Calculated properties

* K2H6PbO6 (R-3), P substituting for O, 1 in 24: r²SCAN calculated max. energy gap near E_F 1.525 eV, calculated E_LUMO − E_HOMO 1.525 eV
* Y6FeTe2 (No. 189): DFT-LDA D(E) averaged from about 0.4 eV below to about 0.4 eV above E_F 1.135 states/eV per atom, spin polarization P close to the Fermi level -0.58 %, max. atomic spin moment m_s 0.889 Bohr magnetons
* TbIr3B2 (No. 191): r²SCAN D(E) averaged from about 0.4 eV below to about 0.4 eV above E_F 0.383 states/eV per atom, spin polarization P close to the Fermi level -21.46 %, max. atomic spin moment m_s 5.826 Bohr magnetons
* SrCa2LaIr (No. 10), platinum replacing iridium (PtIr), 1-in-6 replacement: WC D(E) averaged from about 0.4 eV below to about 0.4 eV above E_F 0.759 states/eV per atom